{"compound": "initially clean (10-10) surface of GaN after 3.0 N per nm² have each been replaced by 3 Br", "system": "0.99 nm^2 surface supercell", "method": "rev-vdW-DF2//r²SCAN+rVV10", "remark": "a rebuilt layer, which a real surface needn't reach", "vacuum-level shift ΔE_vac from the unmodified surface, with the slab-interior potential as reference [eV]": 0.93}
{"compound": "zinc blende SiC", "system": "interstitial Cr atom (Cr_i), 1 × 10^20 defects per cm^3, each with charge +1 and 5 unpaired electrons, no phonon scattering by free carriers", "method": "PBEsol (partly with r²SCAN force constants) + T-matrix and Boltzmann transport", "remark": "the same calculation in r2SCAN missed its lab check on dopants that give free carriers; the defect's scattering is probably a little low; leaves out scattering by the defect's spin or reorientation", "defect contribution to the mean phonon scattering rate at 2 THz [ns⁻¹]": 0.43, "defect contribution to the mean phonon scattering rate at 3 THz [ns⁻¹]": 2.8, "defect contribution to the mean phonon scattering rate at 4 THz [ns⁻¹]": 12, "defect contribution to the mean phonon scattering rate at 6 THz [ns⁻¹]": 160, "defect contribution to the mean phonon scattering rate at 8 THz [ns⁻¹]": 160, "defect contribution to the mean phonon scattering rate at 12 THz [ns⁻¹]": 120}
{"compound": "bixbyite In2O3", "space_group": "Ia-3", "system": "Be on In's site, charge 0, spin 1/2, on the In site with 6 O at a mean 2.19 Å, about C1 symmetry, nucleus: In with 6 O at 2.11 to 2.25 Å, 2.25 Å from the atom with the most spin", "method": "HSE06", "remark": "a lower, rearranged state exists; the isotropic part lacks core polarization", "Fermi contact hyperfine parameter a of ¹¹⁵In [MHz]": -62.6, "b(¹¹⁵In) (A∥ = a + 2b) [MHz]": -2.31}
{"compound": "low-density a-InGaZnO4 model with ρ = 5.24 g·cm⁻³", "system": "In atom (neighbours O at 2.13, 2.14, 2.19 and 2.26 Å; nearest metal Zn at 2.84 Å; 2.88 Å from the defect) with the most spin in its sphere at an O vacancy holding one H (charge 0; as H on metal; the missing O was bonded to 2 In and 1 Ga; nearest metals Ga at 2.0 Å, In at 2.3 Å, In at 2.9 Å, Ga at 3.0 Å and In at 3.5 Å)", "method": "HSE06 on r²SCAN geometries", "remark": "a learned potential made the glass; it may ionize in a larger cell; this form is never the stable one in HSE06", "s-projected atomic spin population (PAW sphere) [electrons]": 0.176, "l = 1 projected spin population in the atom's PAW augmentation sphere [electrons]": 0.072, "on-site d spin population (PAW sphere) [electrons]": 0.011}
{"compound": "O vacancy near the interface of nitrided SiO2 on 4H-SiC(11-20)", "system": "d = 2.6 Å from interface 1 into a-SiO2, local coordination 2 × Si", "method": "HSE06", "remark": "one site in one model; shallow levels aren't counted", "stable charge state q for all Fermi levels in the 4H-SiC gap [e]": 0.00}
{"compound": "amorphous Al2O3 on amorphous InGaZnO4", "system": "added Cl atom (bonded to 1 Zn at 2.36 Å and 1 Al at 2.49 Å with an angle of 141°; 0.5 Å into the amorphous InGaZnO4 from the interface) at an O vacancy with added 2 Cl (charge +2; 1.2 Å into the amorphous InGaZnO4 from the interface) in a stack", "method": "r²SCAN ΔSCF on HSE06 geometries", "remark": "atoms' shifts narrowly missed their lab check; one small model of the interface; includes a wider rearrangement of the stack", "Cl 2p3/2 photoelectron binding energy E_b (from the a-InGaZnO4 valence-band top, scale anchored to one experimental line) [eV]": 197.27}
{"compound": "hydroxyl-covered monoclinic HfO2(-111) with OH densities of 2.3 nm⁻² (terminal) and 2.3 nm⁻² (bridging)", "system": "surface O atom (bonded to H and 3 Hf; donating an H bond to Cl; 1.2 Å below the adsorbate-free surface's top heavy atom) beside reacted WCl6 (split into Cl5W (on Hf and O) and Cl (on Hf)), at a coverage of 0.76/nm²", "method": "r²SCAN ΔSCF on r²SCAN+rVV10 geometries", "remark": "its lab check passed, but had no case like this; other products may be lower", "O 1s core-level binding energy (CLBE, from the surface's pre-adsorption vacuum level, aligned to one measured peak) [eV]": 536.98, "O 1s CLS relative to the substrate component [eV]": 1.77, "initial-state component of the O 1s binding energy shift with respect to the substrate line [eV]": 1.07, "final-state (screening) contribution to the O 1s binding energy shift from the substrate line [eV]": 0.70}
{"compound": "Rh", "space_group": "Fm-3m", "system": "defect pair of interstitial oxygen and off-center fluorine substituting for rhodium, 108-site supercell, F–O distance 2.22 Å, no shared host neighbors, F coordinated by 3 Rh and O by 3 Rh", "method": "r2SCAN", "change in relaxation volume upon pair formation [Å^3]": -2.7, "largest shift in position of any host atom [Å]": 0.15, "F Bader charge [e]": -0.64, "shortest fluorine-rhodium distance [Å]": 2.14, "distance of the fluorine atom from its nominal lattice position [Å]": 0.90, "O Bader charge [e]": -0.76}
{"compound": "amorphous InZnO_x (In/Zn = 2/1)", "system": "In atom (bonded to 4 O; to 5 O without the defect; 1.98 Å from the defect) at an O vacancy (charge 0; the missing O was bonded to 3 In; nearest metals In at 1.6 Å, In at 2.0 Å, In at 2.4 Å, Zn at 3.1 Å and In at 3.5 Å)", "method": "r2SCAN", "remark": "such values missed their lab check, which had only other elements; a learned potential made the glass", "¹¹⁵In quadrupolar coupling constant C_Q [MHz]": 146, "electric field gradient asymmetry parameter": 0.19}
{"compound": "beta-Ga2O3 (010) (clean surface)", "system": "C atom (bonded to 3 H and C; C-C 1.49 Å) of intact adsorbed acetylacetone (enol), at a coverage of 0.73/nm²", "method": "r²SCAN ΔSCF on r²SCAN+rVV10 geometries", "remark": "not checked against measurements; the surface is metastable, as it has a lower form; at best metastable, as a reacted form is lower; a bond of the surface opens", "C 1s core-level shift with respect to C bound to 3 H and one C in gas-phase acetylacetone, 1.50 Å from its non-hydrogen neighbour [eV]": -0.06, "initial-state part of the C 1s shift (relative to C bonded to 3 H and C in gaseous Hacac, 1.50 Å from its heavy neighbour) [eV]": 1.00, "final-state (screening) part of the C 1s shift (relative to C bonded to 3 H and C in gaseous Hacac, 1.50 Å from its heavy neighbour) [eV]": -1.06}
{"compound": "Al2Au", "space_group": "Fm-3m", "system": "La dopant on an Al site (La_Al)", "method": "PBEsol on r²SCAN geometries", "remark": "not checked against measurements", "dissolution energy of La with elemental bulk La and Al as reference states [eV]": 1.78}
{"compound": "gaseous Ga(allyl)Me2", "system": "name: (allyl)dimethylgallium", "method": "binary-encounter-Bethe (BEB) theory on G0W0 levels//ωB97X-D3(BJ)", "remark": "this method missed its lab check", "maximum total ionisation cross section by electron impact [Å²]": 18.0}